First-principles data

Compound	Symmetry	Method	Mass per unit volume [g/cm³]	Energy relative to the most stable decomposition products [meV per atom]
Pr2Ti2O5S2	I4/mmm	HSE	5.01	-17